DFT results

- ordered Na0.75Li0.25Br0.5Cl0.5 (space group Cmm2, No. 35): AM05 (remark: doubtful: it includes the strain energy of another functional's geometry) E_mix (ref. Na3LiBr4 and Na3LiCl4, both P-43m) 2.778 meV atom⁻¹